ferroelectric lithium tantalate (R3c), substitutional vanadium impurity at the Li site by DD-RSH-CAM (remark: this charge state isn't settled) → distance from the V atom to its nearest neighbour, O (charge +1) 2.12 Å, displacement of the V atom from the lattice site (charge +1) 0.20 Å, distance from the V atom to its nearest neighbour, O (charge 0) 2.12 Å, displacement of the V atom from the lattice site (charge 0) 0.29 Å